Computed values

a-ZrO2 with a crystalline TaYN2 metal gate, interfacial oxygen 7 nm⁻²
functional: r2SCAN with HSE06 band edges
remark: a learned potential made the glass; doubtful
hole barrier: 3.954 eV

a-Tm0.6Ta0.4O1.9/GaN insulator-semiconductor interface
functional: r2SCAN with hybrid band edges
remark: a learned potential made the glass; 4f levels left out
hole barrier: 0.922 eV

a-Al2O3 with a Hf3Ti metal gate
functional: r2SCAN with HSE06 band edges
remark: a learned potential made the glass; doubtful
hole barrier: 4.69 eV

Pm-3m PrMg(100) on P63mc PbI2(0001) [4H polytype]
functional: r2SCAN+rVV10 with HSE06 band edges
remark: this method failed a lab check: a barrier's change between two metals on one substrate; 4f levels left out
hole barrier: 2.04 eV

Zr3Cu on amorphous SiO2
functional: r2SCAN with HSE06 band edges
remark: a learned potential made the glass; doubtful
hole barrier: 5.715 eV

crystalline Nb3WC4 on amorphous ZrO2 with 7 O/nm² between them
functional: r2SCAN with HSE06 band edges
remark: a learned potential made the glass; doubtful
hole barrier: 3.687 eV

a-HfO2 with a Ni3Ru metal gate
functional: r2SCAN with HSE06 band edges
remark: a learned potential made the glass; doubtful
hole barrier: 3.569 eV

a-Al2O3 with a crystalline Hf3WC4 metal gate, interfacial oxygen 4.5 nm⁻²
functional: r2SCAN with HSE06 band edges
remark: a learned potential made the glass; doubtful
hole barrier: 4.38 eV

a-ZrO2 with a Ni3Zr metal gate
functional: r2SCAN with HSE06 band edges
remark: a learned potential made the glass; doubtful
hole barrier: 3.914 eV

a-Ta0.8Ca0.2O1.6N0.4/GaN insulator-semiconductor interface
functional: r2SCAN with hybrid band edges
remark: a learned potential made the glass
hole barrier: 0.347 eV

a-Sn0.6Hf0.4O2/4H-SiC insulator-semiconductor interface
functional: r2SCAN with hybrid band edges
remark: a learned potential made the glass
hole barrier: 2.087 eV

a-ZrO2 with a crystalline Pt3Ti metal gate, interfacial oxygen 4.5 nm⁻²
functional: r2SCAN with HSE06 band edges
remark: a learned potential made the glass; doubtful
hole barrier: 2.832 eV